First-principles data

## AlGa5Si6P6 in Cm
DFT-HSE06 results
avg. distance from Al to its 4 NNs: 2.364 Å
avg. distance from Ga to its 4 NNs: 2.381 Å

## orthorhombic Al₂InSb₃ in #36
DFT-r2SCAN results
avg. distance from Al to its 4 NNs: 2.677 Å

## theta-Al₂O₃
DFT-r2SCAN results
avg. distance from Al to its 4 NNs: 1.826 Å

## In8AlGaP4Sb6 in C2
DFT-r2SCAN results
avg. distance from Al to its 4 NNs: 2.577 Å
avg. distance from Ga to its 4 NNs: 2.582 Å

## orthorhombic In₂Al₂GaP₃S₃ in #25
DFT-r2SCAN results
avg. distance from Al to its 4 NNs: 2.345 Å

## triclinic ordered AgZnAl₀.₅Ga₀.₅Te₃ in #1
DFT-HSE06 results
avg. distance from Al to its 4 NNs: 2.643 Å